First-principles data

CoNi5S8 (I-4m2), neutral Ni vacancy (4-fold site), 28-atom cell, from the pure elements
functional: GGA-PBEsol
E_f: 1.7 eV

Mn₂CuGe (P4/mmm), neutral antisite manganese on the germanium sublattice, 32-site supercell, all Δμ = 0 relative to the elemental phases
functional: GGA-PBEsol
remark: doubtful
E_f: 0.9 eV

Fe₆CoGe (R-3m), neutral antisite germanium on the cobalt sublattice, 32-site supercell, all Δμ = 0 relative to the elemental phases
functional: r²SCAN
E_f: 0.7 eV

Y₄SiSeS₂ (P2/m), neutral sulfur-site vacancy (site 2 of 2), 32-site supercell, all Δμ = 0 relative to the elemental phases
functional: r²SCAN
E_f: 4.8 eV

Pd₉ZnBi₂ (P4/mmm), neutral antisite zinc on the bismuth sublattice, 24-site supercell, all Δμ = 0 relative to the elemental phases
functional: r²SCAN
E_f: 0.1 eV

CaLaPTe (R3m), neutral antisite lanthanum on the calcium sublattice, 28-site supercell, all Δμ = 0 relative to the elemental phases
functional: AM05
remark: doubtful: it includes the strain energy of another functional's geometry
E_f: -0.5 eV

VPd₄Cu₃ (Pmma), neutral antisite vanadium on the palladium sublattice (site 1 of 2), 32-site supercell, all Δμ = 0 relative to the elemental phases
functional: r²SCAN
remark: doubtful: the cells may be in different spin or electronic states, so their differences needn't come from the stated change
E_f: 0.2 eV

Ca3CuRhO6 (C2/c), neutral Rh-on-Ca antisite (site 2 of 2), 44-atom cell, from the pure elements
functional: r²SCAN
remark: doubtful: it includes the strain energy of another functional's geometry
E_f: 6.0 eV

GaAl₅Sb₆ (Pmm2), neutral antimony-site vacancy (site 4 of 4), 48-site supercell, all Δμ = 0 relative to the elemental phases
functional: MACE-MPA-0 (machine-learned potential)
remark: doubtful
E_f: 2.7 eV

Ca₂Ag₄ZnGa₃ (P-4m2), neutral silver-site vacancy (site 3 of 3), 30-site supercell, all Δμ = 0 relative to the elemental phases
functional: PET-OMAD-S (machine-learned potential)
E_f: 0.6 eV

Sr₂PdGa₃ (P-6m2), neutral antisite gallium on the palladium sublattice, 24-site supercell, all Δμ = 0 relative to the elemental phases
functional: DFT-LDA
remark: doubtful: it includes the strain energy of another functional's geometry
E_f: 0.2 eV

Sc₂TiGa₉ (P4/mmm), neutral scandium self-interstitial, 24-site supercell, all Δμ = 0 relative to the elemental phases
functional: GGA-PBEsol
E_f: 2.9 eV

La2Pt4AuSn3 (P-4m2), neutral Sn vacancy (5-fold site), 30-atom cell, from the pure elements
functional: HSE
remark: doubtful: it includes the strain energy of another functional's geometry
E_f: 2.2 eV

CaTi2Ga4 (I4/mmm), neutral Ti vacancy, 28-atom cell, from the pure elements
functional: SOGGA
remark: doubtful: it includes the strain energy of another functional's geometry
E_f: 2.0 eV

Ca₃Pt₇Cu₂ (C2/m), neutral antisite copper on the platinum sublattice (6-fold site), 36-site supercell, all Δμ = 0 relative to the elemental phases
functional: PET-MAD-S 1.6 (machine-learned potential)
E_f: 0.7 eV

ordered InP₀.₆As₀.₂Sb₀.₂ (Cm), neutral phosphorus-site vacancy (site 3 of 3), 30-site supercell, all Δμ = 0 relative to the elemental phases
functional: r²SCAN
E_f: 2.9 eV

ordered W₀.₅Mo₀.₅Si₂C₃ (P3m1), neutral carbon-site vacancy (site 2 of 6), 48-site supercell, all Δμ = 0 relative to the elemental phases
functional: GGA-PBEsol
E_f: 1.8 eV

In₂GaP₂As (Pm), neutral phosphorus-site vacancy (site 4 of 4), 24-site supercell, all Δμ = 0 relative to the elemental phases
functional: r²SCAN
E_f: 2.9 eV

Zn3S2Te (Imm2), neutral Te vacancy, 30-atom cell, from the pure elements
functional: vdW-DF2
remark: doubtful: it includes the strain energy of another functional's geometry
E_f: 1.1 eV

Tl2HgSiSe4 (I-42m), neutral Si vacancy, 32-atom cell, from the pure elements
functional: HSE
remark: doubtful: it includes the strain energy of another functional's geometry
E_f: 3.5 eV

Y₆BiP₂Te₃ (P-1), neutral hydrogen interstitial defect, 36-site supercell, all Δμ = 0 relative to the elemental phases
functional: r2SCAN+SOC
remark: doubtful: it includes the strain energy of another functional's geometry
E_f: 0.1 eV

Ag₃In₇Sn₂ (P3m1), neutral antisite tin on the indium sublattice (site 2 of 7), 36-site supercell, all Δμ = 0 relative to the elemental phases
functional: N12
remark: doubtful: it includes the strain energy of another functional's geometry
E_f: -0.1 eV

ordered EuAgP₀.₅As₀.₅ (P-6m2), neutral antisite phosphorus on the arsenic sublattice, 24-site supercell, all Δμ = 0 relative to the elemental phases
functional: MACE-MPA-0 (machine-learned potential)
E_f: 0.0 eV

Pb7SnSe8 (P-1), neutral Sn-on-Se antisite (site 4 of 4), 32-atom cell, from the pure elements
functional: AM05
remark: doubtful: it includes the strain energy of another functional's geometry
E_f: 2.6 eV

TiNb₄TaC₆ (P1), neutral niobium-site vacancy (site 4 of 4), 36-site supercell, all Δμ = 0 relative to the elemental phases
functional: mBEEF
remark: doubtful: it includes the strain energy of another functional's geometry
E_f: 4.7 eV

Y₈C₃N (R-3m), neutral yttrium-site vacancy (next to 2 C and 1 N), 24-site supercell, all Δμ = 0 relative to the elemental phases
functional: MACE-MPA-0 (machine-learned potential)
E_f: 3.0 eV

Cu2Cr3SbS8 (R-3m), neutral S-on-Cu antisite, 28-atom cell, from the pure elements
functional: r²SCAN
E_f: 3.0 eV

Sr₂TaO₄ (I4/mmm), neutral oxygen-site vacancy (next to 1 Ta), 35-site supercell, all Δμ = 0 relative to the elemental phases
functional: r²SCAN
remark: doubtful: it includes the strain energy of another functional's geometry
E_f: 6.0 eV

Y₄GaN₃ (P6₃/mmc), neutral antisite gallium on the yttrium sublattice (6-fold site), 48-site supercell, all Δμ = 0 relative to the elemental phases
functional: GGA-PBEsol
E_f: 4.8 eV

Sn₃Ge₄ (P-1), neutral tin-site vacancy (site 3 of 3), supercell size: 28 atoms, chemical potential limit: Ge-rich
functional: DFT-LDA
remark: doubtful: it includes the strain energy of another functional's geometry
E_f: 2.2 eV

Hf₂Zr₅NbN₈ (P2/m), neutral nitrogen-site vacancy (next to 2 Hf and 4 Zr), 32-site supercell, all Δμ = 0 relative to the elemental phases
functional: GGA-PBEsol
remark: doubtful
E_f: 3.4 eV

Hf₃GeN₂ (P6₃/mmc), neutral hafnium self-interstitial, 48-site supercell, all Δμ = 0 relative to the elemental phases
functional: mBEEF
remark: doubtful: it includes the strain energy of another functional's geometry
E_f: 2.1 eV